Computed values

## Mn₁₀Ge₃Si₃ (P6̄2m)
r2SCAN meta-GGA results
site-resolved magnetic moment (Ge): -0.16 μ_B
site-resolved magnetic moment (Si): -0.19 μ_B

## Sc₃GeN (P4/mbm)
r2SCAN meta-GGA results
site-resolved magnetic moment (Ge): -0.04 μ_B

## CrNbO4 (Pbcn)
r2SCAN+U results
site-resolved magnetic moment (Cr): 2.44 μ_B
site-resolved magnetic moment (Nb): 0.03 μ_B

## TiCo₆Ga (P4/mmm)
r2SCAN meta-GGA results
site-resolved magnetic moment (Ti): -0.71 μ_B
site-resolved magnetic moment (Ga): -0.06 μ_B

## Sc4Co3In (P4/mmm)
r2SCAN meta-GGA results
site-resolved magnetic moment (In): 0.04 μ_B

## TlEuI₃ (Cmcm)
r2SCAN+rVV10 results
site-resolved magnetic moment (Eu): 6.92 μ_B

## BaCoPuS₃ (Cmcm)
r2SCAN meta-GGA results
site-resolved magnetic moment (Co): -1.87 μ_B
site-resolved magnetic moment (Pu): 4.71 μ_B

## MnSb₃(PO₄)₄ (Pm)
r2SCAN+U results
site-resolved magnetic moment (Mn): 3.62 μ_B

## C16H16CuN4O8 (P-1)
r2SCAN+rVV10 results
site-resolved magnetic moment (Cu): 0.70 μ_B

## ScMg (P4/nmm)
r2SCAN meta-GGA results
site-resolved magnetic moment (Sc): 0.34 μ_B

## Ni5IrGe2 (Pbam)
r2SCAN meta-GGA results
site-resolved magnetic moment (Ir): 0.10 μ_B

## Rb3MgPa3S8 (R-3m)
r2SCAN+rVV10 results
site-resolved magnetic moment (Pa): 1.03 μ_B

## Sr₂MnPd₃Ge₄ (P4̄m2)
r2SCAN meta-GGA results
site-resolved magnetic moment (Mn): 3.78 μ_B

## CaRu₂ (P6₃/mmc)
r2SCAN meta-GGA results
site-resolved magnetic moment (Ca): -0.04 μ_B

## HfNi₆Ga₆ (Immm)
r2SCAN meta-GGA results
site-resolved magnetic moment (Hf): 0.03 μ_B

## PuZn2P2 (P-3m1)
r2SCAN meta-GGA results
site-resolved magnetic moment (Pu): 5.10 μ_B

## Zr₆Zn₆N (Fd3̄m)
r2SCAN meta-GGA results
site-resolved magnetic moment (Zr): 0.07 μ_B

## Ni₉Zn₂Al (P4/mmm)
r2SCAN meta-GGA results
site-resolved magnetic moment (Al): -0.03 μ_B

## MnCr₃O₈ (Cmc2₁)
r2SCAN+U results
site-resolved magnetic moment (Mn): 2.72 μ_B

## Ni2Rh2Zn (C2/m)
r2SCAN meta-GGA results
site-resolved magnetic moment (Ni): 0.79 μ_B
site-resolved magnetic moment (Rh): 0.53 μ_B

## CaY2Pd (Cmcm)
r2SCAN meta-GGA results
site-resolved magnetic moment (Ca): 0.07 μ_B
site-resolved magnetic moment (Y): 0.17 μ_B
site-resolved magnetic moment (Pd): 0.06 μ_B

## Ti₄BiSb (Cmmm)
r2SCAN meta-GGA results
site-resolved magnetic moment (Bi): -0.05 μ_B
site-resolved magnetic moment (Sb): -0.05 μ_B

## UCl₃·6H₂O (P2/c)
r2SCAN+rVV10 results
site-resolved magnetic moment (U): 2.54 μ_B

## Rb₃Cu₂InF₉ (C2/m)
r2SCAN+U results
site-resolved magnetic moment (Cu): 0.42 μ_B